When arsenic on the selenium site in Ag$_{2}$ZnGeSe$_{4}$ in I$\bar{4}$ (1 in every 16 substituted) is calculated with hybrid DFT (HSE06), the calculated widest band gap in the vicinity of the Fermi level is 0.727 eV, the calculated electronic gap between occupied and empty levels is 0.727 eV, the cell spin magnetic moment is 1 Bohr magnetons and the largest single-site spin moment (m$_{max}$) is 0.315 Bohr magnetons.
We ran r2SCAN+D3(BJ) on aluminum on the silicon site (site 4 of 4) in Ti$_{3}$Si$_{4}$C$_{7}$ in R3m (25% Al substitution) (remark: doubtful) and found that its cell spin magnetic moment is 0.094 Bohr magnetons and its largest single-site spin moment (m$_{max}$) is 0.055 Bohr magnetons.